First-principles data

monoclinic ZnCd5Se6 (space group C2, monoclinic) by PBEsol → volume per atom 24.0 Å3/atom
cubic RbCs2As (space group Fm-3m, cubic) by vdW-DF3-opt1 → volume per atom 39.4 Å3/atom
monoclinic KTlCu4Nb2S8 (space group Pm, monoclinic) by r²SCAN → volume per atom 23.5 Å3/atom
orthorhombic TiIrCu (space group Cmcm, orthorhombic), external pressure of 7.5 GPa by HSEsol → volume per atom 13.2 Å3/atom
ScAlGe (space group P-62m) by r²SCAN → volume per atom 17.8 Å3/atom
Hg4Zn2S3Se3 (space group P3m1), -2.25% biaxial strain in the (0001) plane by BEEF-vdW → volume per atom 26.4 Å3/atom
cubic YRhPtZn (space group F-43m, cubic) by HSE06 → volume per atom 17.1 Å3/atom
cubic HfAuCd2 (space group F-43m, cubic) by vdW-DF3-opt2 → volume per atom 19.3 Å3/atom
BaSrMo2O8 (space group Pm), +1.6% biaxial strain in the (100) plane by HSE06 → volume per atom 17.0 Å3/atom
InGa3P3As (space group Amm2), +1% uniaxial strain along [001] by GFN1-xTB (tight binding) → volume per atom 23.5 Å3/atom
tetragonal LaY2In (space group P4/mmm, tetragonal) by HSE12s → volume per atom 31.9 Å3/atom
tetragonal BaFeRhP2 (space group I-4m2, tetragonal) by PET-OMat-S (machine-learned potential) → volume per atom 19.2 Å3/atom